Computed values

| Crystal | Space group | Case | Method | Remark | Result |
|---|---|---|---|---|---|
| monoclinic ZrO2 | P21/c | C on O's site, charge -1, spin 1/2, on the O site with 4 Zr at a mean 2.21 Å, about C1 symmetry, nucleus: Zr with 6 O at 2.05 to 2.31 Å and 1 C at 2.28 Å, 2.28 Å from the atom with the most spin | r²SCAN on HSE06 geometries | this charge is never the stable one | ⁹¹Zr quadrupole coupling constant C$_{Q}$ -21.5 MHz; spin density integrated over the atom's Voronoi cell 0.090 electrons |
| HfZrO4 | Pc | interstitial H, polar orthorhombic phase, Hf and Zr in alternate (001) planes, charge 0, spin 1/2, about C1 symmetry, nucleus: Zr with 7 O at 2.05 to 2.25 Å, 3.53 Å from the atom with the most spin | DD-PBE0 on HSE06 geometries | not checked against measurements; this charge is never the stable one | ⁹¹Zr quadrupole coupling constant C$_{Q}$ -21.5 MHz |